Computed values

Q: What does GGA-PBEsol give for RuPt (space group C2/m)?
A: The mean interatomic distance between ruthenium and its 12 nearest neighbouring atoms is 2.712 angstrom and the mean interatomic distance between platinum and its 12 nearest neighbouring atoms is 2.723 angstrom.